DFT results

SrCaAuP (F-43m) / r2SCAN meta-GGA / density ρ 5.984 g/cc / mean distance to the closest neighbouring atom 3.176 Å / a-axis length 7.336 Å / mean P-site bond distance (CN = 8) 3.176 Å
rhombohedral CaZnAsH (R-3m) / r2SCAN meta-GGA / heat of formation -0.81 eV atom⁻¹
MgVO3 (Cmcm), -3% uniaxial strain along [001] / AM05 / net magnetization 0.20 μB per atom
manganese aluminium boride MAB phase, +2% uniaxial strain along [100] / PET-OMat-S (machine-learned potential) / energy relative to the unstrained structure 3.828 meV/atom / uniaxial stress σ (positive in tension) 6.529 GPa